DFT results

Q: What does DFT (LDA) give for a freestanding sheet of NiFeO4?
A: The density of states within about 0.2 eV of the Fermi level is 0.392 states/eV per atom, the spin polarisation near the Fermi level is -99.84 % and the largest spin moment on one atom is 1.804 μB.

Task: estimate the DFT-r2SCAN result for AlIn3N2As2 (space group C2).
Answer: formation energy -0.4 eV per atom